Computed values

| Crystal | Symmetry | Case | Method | Result |
|---|---|---|---|---|
| Li$_2$TlAsS$_4$ | I$\bar{4}$2m | - | SCAN | calculated band-gap energy 1.69 eV |
| BaSrMgS$_2$I$_2$ | Cmcm | - | PET-OMat-S (machine-learned potential) | transverse acoustic velocity v$_T$ in polycrystalline form 1.916 km s⁻¹; θ$_D$ from the mean sound velocity 201.0 K |
| HfRh$_5$ | Cmmm | (100)-plane biaxial strain: -1.5% | r²SCAN | average volume per atom 14.4 Å^3/atom |
| SrIrFe | Imma | - | LDA | calculated band-gap energy 0.00 eV |
| NiAs-type ScTe | P6$_3$/mmc | (10$\bar{1}$0)-plane biaxial strain: -1% | SevenNet-0 (machine-learned potential) | strain energy 1.260 meV atom⁻¹; mean in-plane stress σ$_∥$ (positive = tensile) -0.789 GPa |
| HfZn$_3$AlGa$_2$ | P1 | - | HSE06 | calculated band-gap energy 0.00 eV |
| La2Pd2O7 | Fd-3m | - | r²SCAN | formation enthalpy -2.02 eV atom⁻¹ |
| GaB$_2$As$_3$ | P6$_3$mc | (0001)-plane biaxial strain: -1% | r²SCAN | strain energy 2.803 meV atom⁻¹; mean in-plane stress σ$_∥$ (positive = tensile) -2.691 GPa |